With rev-vdW-DF2, we obtain for trigonal Hf2SnS5Se [P3m1] ((0001) in-plane biaxial strain of +1.5%) a V/N of 23.3 Å3/atom.
With DFT (PBEsol), we obtain for rhombohedral Cs5AuAs2 [R-3m] a V/N of 38.4 Å3/atom.
Calculations on trigonal InAl2NAs2 [P3m1] with PET-OMat-S (machine-learned potential) yield a V/N of 20.5 Å3/atom.
Calculations on tetragonal Ag2InBS4 [I-4] with DFT (PBEsol) yield a V/N of 19.6 Å3/atom.